DFT results

1,3-dimethylimidazol-2-ylidene adsorbed on TiN(111), with a full layer of O in the places of the next N, and H on one O in three, coverage 1.08 per nm², reacted: C5H9N2 (with H from the surface, unbound)
functional: r2SCAN+rVV10
remark: an idealized termination
dispersion component of the adsorption energy from the nonlocal correlation functional: -0.53 eV